| Formula | Symmetry | Case | Theory | Result |
|---|---|---|---|---|
| Pb4SiS6 | Cc | wavelength: 1550 | at 1550 nm, r²SCAN carried to HSE06's gap by Miller's rule | largest effective nonlinear optical coefficient d_eff under phase matching at 1550 nm 15.54 pm/V; phase-matched second-harmonic figure of merit d_eff²/n³ at a fundamental wavelength of 1550 nm 10.77 pm²/V²; d_powder(1550 nm) 15.48 pm/V; largest nonlinear optical coefficient d at 1550 nm with all waves polarised in the same direction 22.41 pm/V |
| Ag2BeSnS4 | I-4 | wavelength: 1550 | at 1550 nm, r²SCAN carried to HSE06's gap by Miller's rule | largest effective nonlinear optical coefficient d_eff under phase matching at 1550 nm 0.00 pm/V; phase-matched second-harmonic figure of merit d_eff²/n³ at a fundamental wavelength of 1550 nm 0.00 pm²/V²; d_powder(1550 nm) 28.53 pm/V; NLO coefficient d at 1550 nm for parallel fundamental and second-harmonic polarizations in the optimum orientation 38.97 pm/V |